Computed values

When Pb$_{2}$ScTaO$_{6}$ (Pmm2, No. 25) is calculated with r²SCAN+rVV10 (remark: doubtful), the hole conductivity effective mass (directional harmonic mean) is 0.557 m_e.